Simulation summary

compound  space group  system  experimental value  method  remark  result
W2V2CN3  Cmmm, #65  constrained to the Ti2V2CN3 lattice  -  HISS  -  computed VBM–CBM gap 0.0 eV
Zr2PtS3Se3  P3m1  -  -  r2SCAN+D3(BJ)  -  min. optical phonon freq. at Γ (imag. as negative) 24.16 cm^-1
TaMoRu3Rh3  P-6m2, #187  -  -  rev-vdW-DF2  -  average volume per atom 14 Å^3/atom
Al5N2P3  R3m, #160  constrained to the Al5N2As3 lattice  -  GGA-PBEsol  without LO-TO splitting  maximum zone-center phonon frequency (no LO-TO splitting) 639 cm^-1
ordered Cd0.75Zn0.25S0.75Te0.25  Pm, #6  +0.5% isotropic strain within the (010) plane  -  HSE06  -  computed Eg^dir 1.629 eV; total energy per atom referenced to zero strain 0.358 meV per atom; ⟨σ∥⟩ (tension positive) 0.438 GPa
ordered Mo0.75W0.25SSe  P1, #1  -  -  rev-vdW-DF2  doubtful: it includes the strain energy of another functional's geometry  formation enthalpy -0.8 eV atom⁻¹
BaCdO2  R-3m, #166  -  -  SevenNet-l3i5 (machine-learned potential)  -  formation enthalpy -1.7 eV atom⁻¹
GdVO4  P4/nbm  -3% uniaxial strain along [110], other dimensions held  -  HISS  -  min. optical phonon freq. at Γ (imag. as negative) 112.9 cm^-1
TiRhZn  P4mm, #99  -  -  HSE06  -  average volume per atom 15 Å^3/atom
MgPb4S5  Immm, #71  -  -  PET-OMAD-S (machine-learned potential)  -  min. optical phonon freq. at Γ (imag. as negative) -96.74 cm^-1
Sn  C2/m  -  -  LDA  -  density of states N(E) averaged over approximately EF ± 0.2 eV 0.040 states/eV per atom
ferroelectric LiNbO3  R3c  +2% biaxial strain in the (0001) plane, other dimensions held  unstrained LiNbO3 (trigonal, R3c): band gap 4.2 eV (single crystal)  LC-ωPBE  -  computed VBM–CBM gap 10.5 eV